According to DFT-HSE06, orthorhombic Cu<sub>2</sub>CaSiTe<sub>4</sub> in Fmm2, No. 42 has a m<sub>e</sub>* of 0.54 m_0.